Calculated properties

MgO, O(i), spin state with total moment 0 μB for defect charge 0 and 1 μB for defect charge -1 / DD-r2SCAN (remark: a lower electronic state was found; one charge is never the lowest (negative U); other motions may carry the capture; from an extrapolated curve; such barriers missed their lab check, and real ones can be far lower) / ΔEb for h⁺ capture (Marcus), initial charge state -1: 0.34 eV